At the PBEsol on HSE06 geometries level, the complex formed by a silicon self-interstitial and substitutional antimony (Si_i–Sb_Si) in Si (charge 0, spin 1/2, about Cs symmetry, nucleus: Si with 4 Si at 2.29 to 2.44 Å, part of the defect, 3.05 Å from the atom with the most spin) shows a net unpaired spin inside the atomic Voronoi polyhedron of 0.051 electrons.